Simulation summary

We ran r2SCAN+SOC on tin replacing antimony (SnSb) (site 5 of 7) in monoclinic Al3In4Sb7 in Cm (1/21 substitution) (remark: doubtful: it includes the strain energy of another functional's geometry) and found that its substitution energy is 0.86 eV.
We ran LDA on bromine replacing oxygen (BrO) in α-SnO in P4/nmm (1/16 substitution) and found that its substitution energy is 3.73 eV.
When MoPt2 in C2/m is calculated with GGA-PBEsol, the calculated band gap is 0.00 eV.
When LaUAs2 in P4/mmm is calculated with SevenNet-0 (machine-learned potential), the bulk modulus is 67 GPa.